With ωB97M-V//ωB97X-D3(BJ), we obtain for the gas-phase ion-pair formation e⁻ + AlMe3(CO) → AlMe3⁻ + CO⁺ + e⁻ (remark: not checked against measurements; unsure, as CCSD(T) disagrees) a minimum energy thermochemically required for the reaction at 0 K of 14.67 eV.
With PBE0-D3(BJ)//ωB97X-D3(BJ), we obtain for the electron-impact fragmentation of GeHBr2 gas into the cation GeHBr⁺ and the atomic anion Br⁻ (remark: not checked against measurements) a minimum energy thermochemically required for the reaction at 0 K of 8.00 eV.